formula & symmetry & system & method & remark & result \\
\hline
Ti₂MoAl & - & (110) slab, t ≈ 14 Å, outermost Ti atoms replaced with Ta & HSE06 & - & work function φ 5.04 eV \\
Ag4Zn2SnSiO8 & P1 & - & SevenNet-0 (machine-learned potential) & - & enthalpy of formation -1.17 eV/atom \\
HfZrTaS₆ & - & As_{S} (next to 1 Hf and 2 Zr) in a sheet, on 1 of 18 sublattice sites & BEEF-vdW & - & energy of substitution 2.03 eV \\
BaMg₄Ge₃ & P4/mmm & V_{Ge}⁰ (8-fold site), 32 atoms/cell & PBEsol & - & electronic density of states near the Fermi level (within about 0.4 eV) 0.269 states/eV per atom \\
Rb₂ZrBrCl₅ & I4mm & - & HSE06 & - & enthalpy of formation -2.07 eV/atom \\
BaSrSi & F-43m & - & MACE-MPA-0+D3(BJ) (machine-learned potential) & - & aggregate compressional wave velocity VP 3.730 km s⁻¹; S-wave velocity of the polycrystalline material 2.092 km s⁻¹; ΘD (elastic) 208.6 K \\
Ca₂Au₃Sn₂ & C2/m & Sn_{Au}⁰ (11-fold site), relative to the pure elements, supercell of 42 atoms & HSE06 & doubtful: it includes the strain energy of another functional's geometry & formation enthalpy 1.02 eV \\
Sr₂Au₄ZnAl₃ & P4̄m2 & - & r2SCAN & - & lattice constant a 4.554 Å; length of lattice vector c 10.27 Å \\
VCrPd6 & P4/mmm & Ag substituting for Pd (next to 4 Cr and 8 Pd), 1 in 24 & PBEsol & - & electronic density of states near the Fermi level (within about 0.4 eV) 0.984 states/eV per atom; spin polarization near EF 57.56 %; M_tot per cell 15.01 μB; max. atomic spin moment ms 3.161 μB \\
4Hb-tantalum(IV) sulfide & - & vanadium substituting for tantalum (site 1 of 2), on 1 of 12 sublattice sites & r2SCAN+D3(BJ) & doubtful: the cells may be in different spin or electronic states, so their differences needn't come from the stated change & electronic density of states near the Fermi level (within about 0.4 eV) 0.420 states/eV per atom; spin polarization near EF -9.38 %; M_tot per cell 5.743 μB \\
ordered In₀.₈Al₀.₂As₀.₄Sb₀.₆ & Imm2 & - & PBEsol & - & incompressibility 49 GPa \\
BaPdO₃ & P6₃mc & (101̄0) face, 9.8 Å thick film & HISS & - & computed band-gap energy 4.13 eV \\